Calculations on oxygen vacancy with incorporated nitrogen near the interface of amorphous SiO2 on amorphous InGaZnO4, model 2 (0.5 Å deep in a-InGaZnO4, measured from interface 2) with HSE06 (remark: one site in one model; this method missed its lab check) yield an Et − Ev (+1/-1), a-InGaZnO4 of 1.52 eV. Calculations on interstitial H near the a-Al2O3/a-InGaZnO4 interface (z = 1.7 Å into a-InGaZnO4 (z = 0 at interface 1), nearest bonded atoms 1 O at q = +1, 1 Ga and 1 In at q = -1) with HISS (remark: one site in one model; one charge is only metastable; the glass itself may hold the carrier; its depth differs with its charge; the same calculation in HSE06 missed its lab check) yield an Et − Ev (+1/-1), a-InGaZnO4 of 4.38 eV.